Computed values

Crystal	System	Theory	Remark	Quadrupole coupling C_Q of ¹⁷O [MHz]
a-InGaZnO$_{4}$ at a low density of 5.53 g/cm³	O atom (bonded to 1 In, 2 Ga and 1 Zn at 1.87 to 2.22 Å), defect-free, quenched sample 1	HSE06 on r²SCAN geometries	such values missed their lab check; a learned potential made the glass	-2.75